DFT results

formula  space group  system  theory  result
rhombohedral IGZO  R3m, rhombohedral  silver substitutional on indium (Ag$_{In}$)  hybrid DFT (HSE06)  r$_{min}$(Ag–O), charge state q = +2 2.02 Å; Ag displacement from the ideal lattice site, charge state +2 0.01 Å; r$_{min}$(Ag–O), charge state q = +1 2.04 Å; Ag displacement from the ideal lattice site, charge state +1 0.01 Å; r$_{min}$(Ag–O), charge state q = 0 2.19 Å; Ag displacement from the ideal lattice site, charge state 0 0.01 Å
B-ditantalum pentoxide  C2/c, monoclinic  silver substitutional on tantalum (Ag$_{Ta}$)  DD-RSH-CAM  r$_{min}$(Ag–O), charge state q = -2 2.03 Å; Ag displacement from the ideal lattice site, charge state -2 0.10 Å; r$_{min}$(Ag–O), charge state q = -3 2.04 Å; Ag displacement from the ideal lattice site, charge state -3 0.09 Å; r$_{min}$(Ag–O), charge state q = -4 2.21 Å; Ag displacement from the ideal lattice site, charge state -4 0.12 Å
polar orthorhombic zirconium(IV) oxide  -  silver substitutional on zirconium (Ag$_{Zr}$)  DFT (r2SCAN)  r$_{min}$(Ag–O), charge state q = +1 2.03 Å; Ag displacement from the ideal lattice site, charge state +1 0.30 Å; r$_{min}$(Ag–O), charge state q = 0 2.03 Å; Ag displacement from the ideal lattice site, charge state 0 0.26 Å; r$_{min}$(Ag–O), charge state q = -3 2.19 Å; Ag displacement from the ideal lattice site, charge state -3 0.12 Å
orthorhombic hafnium(IV) oxide  Pca2$_{1}$, orthorhombic  silver substitutional on hafnium (Ag$_{Hf}$)  DD-RSH-CAM  r$_{min}$(Ag–O), charge state q = +1 1.97 Å; Ag displacement from the ideal lattice site, charge state +1 0.23 Å; r$_{min}$(Ag–O), charge state q = 0 1.98 Å; Ag displacement from the ideal lattice site, charge state 0 0.24 Å; r$_{min}$(Ag–O), charge state q = -1 2.09 Å; Ag displacement from the ideal lattice site, charge state -1 0.23 Å